Within r2SCAN+rVV10, ScHf2Sn in Cmcm, #63 is found to have a volume of 21.6 Å³/atom.